Calculated properties

4H-SiC (P63mc), Si on C's site next to interstitial O, in its lowest form at each charge by HSE (remark: its two charges lie on unlike sites or axes; it may have changed its form; not checked against measurements) => transition level above the valence band top at +2% biaxial strain in the (001) plane (+2/0) 0.974 eV
wurtzite gallium(III) nitride, (F_N + Mg_Ga) complex, lowest-energy configuration for each charge state by HSE (remark: a charge isn't stable at this strain; not checked against measurements) => transition level above the valence band top at +2% biaxial strain in the (001) plane (+1/-1) 3.037 eV